| crystal | symmetry | system | functional | mean density of states in a window of roughly ±0.4 eV centred on EF [states/eV per atom] |
|---|---|---|---|---|
| Ga4N2PSb | Pmm2 | neutral Ga-on-P antisite, 32-atom cell | v2-sregTM | 0.144 |